P on Si's site next to interstitial N in 4H-SiC [P63mc] (4H polytype, charge +1, C1 symmetry, local vibrational mode: the highest of 4, mainly a stretch of C-N) was studied in DFT-r2SCAN, where its isotopic shift in harmonic frequency on replacing the defect's ¹⁴N with ¹⁵N equals -21.1 1/cm and its change in harmonic vibrational frequency when carbon-13 replaces one carbon-12 atom 1.36 Å from the defect's nitrogen equals -27.7 1/cm. N on the O site next to P on the Ge site (N<sub>O</sub>–P<sub>Ge</sub>) in α-quartz GeO<sub>2</sub> (charge 0, C1 symmetry, local vibrational mode: the 2nd highest of 7) was studied in DFT-r2SCAN (remark: its lab check passed, but had no case like this; may lie within the host's longitudinal optical band), where its isotopic shift in harmonic frequency on replacing the defect's ¹⁴N with ¹⁵N equals -1.2 1/cm. Li on Zn's site next to a vacancy of Zn in zinc-blende ZnSe [F-43m] (charge -1, Cs symmetry, local vibrational mode: the highest of 2) was studied in DFT-r2SCAN, where its harmonic isotope shift for ⁷Li → ⁶Li substitution at the defect Li site equals 31.5 1/cm. Within DFT-r2SCAN, O on the As site next to an Al vacancy defect (O<sub>As</sub>–Vac<sub>Al</sub>) in Al1 As1 (charge 0, C3v symmetry, local vibrational mode: the highest of 5, 2-fold degenerate) (remark: the ground state's spin is unsure) is found to have an isotopic shift in harmonic frequency when the defect's ¹⁶O is replaced by ¹⁸O of -19.8 1/cm. Sn on the In site next to a native O interstitial (Sn<sub>In</sub>–O<sub>i</sub>) in cubic In<sub>2</sub>O<sub>3</sub> (charge +1, C1 symmetry, local vibrational mode: the only one found about its light atoms, mainly a stretch of O-O) was studied in DFT-r2SCAN (remark: its lab check passed, but had no case like this), where its isotopic shift in harmonic frequency when the defect's ¹⁶O is replaced by ¹⁸O equals -26.5 1/cm and its harmonic mode shift Δν upon ¹⁸O labeling of one ¹⁶O site 1.48 Å away from the defect O equals -25.0 1/cm. La on the Hf site next to a H interstitial defect (La<sub>Hf</sub>–H<sub>i</sub>) in ferroelectric orthorhombic HfO<sub>2</sub> (charge -2, C1 symmetry, local vibrational mode: the highest of 3) was studied in DFT-r2SCAN, where its harmonic frequency shift on replacing the defect's hydrogen with deuterium equals -421.8 1/cm and its harmonic isotopic frequency ratio ω_H/ω<sub>D</sub> (D substituted for the H atom of the defect) equals 1.397. F on O's site next to Si on Y's site in cubic Y2O3 [Ia-3] (charge +2, C1 symmetry, local vibrational mode: the 2nd highest of 4) was studied in DFT-r2SCAN (remark: its lab check passed, but had no case like this), where its isotopic shift Δν in the harmonic approximation (³⁰Si relative to ²⁸Si at the Si atom of the defect) equals -11.8 1/cm. Ca on the Ga site next to Si on the Ga site (Ca<sub>Ga</sub>–Si<sub>Ga</sub>) in Ga1 N1 (charge 0, C1 symmetry, local vibrational mode: the highest of 9, mainly a stretch of N-Si) was studied in DFT-r2SCAN, where its isotopic shift Δν in the harmonic approximation (³⁰Si relative to ²⁸Si at the Si atom of the defect) equals -6.5 1/cm and its harmonic ¹⁴N → ¹⁵N isotope shift for an N atom 1.72 Å from the defect Si atom equals -21.0 1/cm. Al on the Hf site next to N on the O site (Al<sub>Hf</sub>–N<sub>O</sub>) in Hf1 O4 Zr1 [Pc] (polar orthorhombic phase, Hf and Zr in alternate (001) planes, charge +3, at a 3-fold site of O, C1 symmetry, local vibrational mode: the 2nd highest of 2, an asymmetric O-N-O stretch) was studied in DFT-r2SCAN (remark: its lab check passed, but had no case like this), where its isotopic shift in harmonic frequency on replacing the defect's ¹⁴N with ¹⁵N equals -18.9 1/cm. Al on the La site next to a H interstitial defect (Al<sub>La</sub>–H<sub>i</sub>) in hexagonal La<sub>2</sub>O<sub>3</sub> [P-3m1] (charge +1, C1 but nearly Cs symmetry, local vibrational mode: the 3rd highest of 7, shared by the defect's Al and H) was studied in DFT-r2SCAN (remark: its lab check passed, but had no case like this), where its harmonic frequency shift on replacing the defect's hydrogen with deuterium equals -17.2 1/cm, its harmonic isotopic frequency ratio ω_H/ω<sub>D</sub> (D substituted for the H atom of the defect) equals 1.025 and its Δω<sub>harm</sub> (¹⁶O → ¹⁸O at an O site 1.79 Å from the defect Al) equals -5.9 1/cm. As on the Ga site next to B on the Ga site (As<sub>Ga</sub>–B<sub>Ga</sub>) in As1 Ga1 (charge +1, Cs symmetry, local vibrational mode: the 2nd highest of 3) was studied in DFT-r2SCAN, where its ¹¹B→¹⁰B isotope shift of the harmonic frequency for the defect's B atom equals 22.6 1/cm. A substitutional B dopant next to a Li interstitial defect (B<sub>Ge</sub>–Li<sub>i</sub>) in Ge (at the measured lattice, charge 0, C3v symmetry, local vibrational mode: the 3rd highest of 4, 2-fold degenerate) was studied in DFT-r2SCAN (remark: may depend on the cell's size and k-points), where its harmonic isotope shift for ⁷Li → ⁶Li substitution at the defect Li site equals 27.0 1/cm. Within DFT-r2SCAN, B on In's site next to interstitial H in zinc-blende InP [F-43m] (charge +1, C3v symmetry, local vibrational mode: the highest of 10, mainly a stretch of P-H) is found to have a harmonic frequency shift on replacing the defect's hydrogen with deuterium of -657.4 1/cm and a harmonic isotopic frequency ratio ω_H/ω<sub>D</sub> (D substituted for the H atom of the defect) of 1.392. A H interstitial defect next to a H interstitial defect (H<sub>i</sub>–H<sub>i</sub>) in Ga1 Sb1 (charge 0, C1 but nearly Cs symmetry, local vibrational mode: the 3rd highest of 4, mainly a rattling of the whole H2 molecule) was studied in DFT-r2SCAN, where its Δω<sub>harm</sub> (H → D at both defect H atoms) equals -173.0 1/cm and its harmonic H/D frequency ratio with both H atoms of the defect replaced by D equals 1.407. B on the Si site (B<sub>Si</sub>) in N2 O1 Si2 [Cmc2<sub>1</sub>] (charge +1, C1 symmetry, local vibrational mode: the 2nd highest of 3, mostly of atoms other than the defect's B, in a phonon gap) was studied in DFT-r2SCAN (remark: its lab check passed, but had no case like this), where its ¹¹B→¹⁰B isotope shift of the harmonic frequency for the defect's B atom equals 4.4 1/cm. A substitutional B dopant next to a substitutional Mg dopant (B<sub>C</sub>–Mg<sub>C</sub>) in C [Fd-3m] (charge -1, C3v symmetry, local vibrational mode: the only one, 2-fold degenerate) was studied in DFT-r2SCAN, where its ¹¹B→¹⁰B isotope shift of the harmonic frequency for the defect's B atom equals 24.1 1/cm. B on Al's site next to Y on Al's site in wurtzite AlN [P63mc] (charge +1, Cs symmetry, local vibrational mode: the highest of 2, mainly a stretch of N-B) was studied in DFT-r2SCAN, where its ¹¹B→¹⁰B isotope shift of the harmonic frequency for the defect's B atom equals 33.1 1/cm and its harmonic ¹⁴N → ¹⁵N isotope shift for an N atom 1.46 Å from the defect B atom equals -11.6 1/cm. N on the P site next to a P vacancy defect (N<sub>P</sub>–Vac<sub>P</sub>) in Ga1 P1 (charge +1, C1 symmetry, local vibrational mode: the 3rd highest of 3) was studied in DFT-r2SCAN, where its isotopic shift in harmonic frequency on replacing the defect's ¹⁴N with ¹⁵N equals -12.5 1/cm. C on O's site next to Ca on Zr's site in monoclinic ZrO2 [P21/c] (charge +4, at a 3-fold site of O, C1 symmetry, local vibrational mode: the highest of 4) was studied in DFT-r2SCAN (remark: its lab check passed, but had no case like this), where its harmonic vibrational frequency shift on substituting ¹³C for the defect's ¹²C equals -43.0 1/cm and its Δω<sub>harm</sub> (¹⁶O → ¹⁸O at an O site 1.27 Å from the defect C) equals -17.0 1/cm. Within DFT-r2SCAN, B on the Ge site next to an O interstitial defect (B<sub>Ge</sub>–O<sub>i</sub>) in zinc-blende SiGe [F-43m] (an ordered alloy, charge -1, Cs symmetry, local vibrational mode: the 3rd highest of 11, an asymmetric Si-B-Si stretch) is found to have a ¹¹B→¹⁰B isotope shift of the harmonic frequency for the defect's B atom of 23.5 1/cm. C on the Al site next to Si on the Al site (C<sub>Al</sub>–Si<sub>Al</sub>) in corundum (Al<sub>2</sub>O<sub>3</sub>) (charge -1, C1 symmetry, local vibrational mode: the 4th highest of 5) was studied in DFT-r2SCAN (remark: its lab check passed, but had no case like this), where its harmonic vibrational frequency shift on substituting ¹³C for the defect's ¹²C equals -16.4 1/cm and its isotopic shift Δν in the harmonic approximation (³⁰Si relative to ²⁸Si at the Si atom of the defect) equals -0.8 1/cm. Within DFT-r2SCAN, N on the O site next to Ti on the Mg site (N<sub>O</sub>–Ti<sub>Mg</sub>) in Mg1 O1 (charge 0, C4v symmetry, local vibrational mode: the only one, mainly a stretch of Ti-N) (remark: its lab check passed, but had no case like this) is found to have an isotopic shift in harmonic frequency on replacing the defect's ¹⁴N with ¹⁵N of -18.9 1/cm and an isotope shift of the harmonic wavenumber for ⁴⁶Ti in place of ⁴⁸Ti at a Ti 1.89 Å from the defect's N of 1.5 1/cm. Within DFT-r2SCAN, Mg on Zn's site next to Si on Zn's site in wurtzite ZnO [P63mc] (charge +2, Cs symmetry, local vibrational mode: the 3rd highest of 9 found about its light atoms) (remark: its lab check passed, but had no case like this; further local modes may be missing) is found to have an isotopic shift Δν in the harmonic approximation (³⁰Si relative to ²⁸Si at the Si atom of the defect) of -12.2 1/cm and a Δω<sub>harm</sub> (¹⁶O → ¹⁸O at an O site 1.67 Å from the defect Si) of -13.2 1/cm. Within DFT-r2SCAN, Ge on Ga's site next to N on O's site in beta-Ga2O3 [C2/m] (charge 0, at a 4-fold site of Ga and a 4-fold site of O, Cs symmetry, local vibrational mode: the only one, mainly a stretch of Ge-N) (remark: its lab check passed, but had no case like this) is found to have an isotopic shift in harmonic frequency on replacing the defect's ¹⁴N with ¹⁵N of -22.6 1/cm.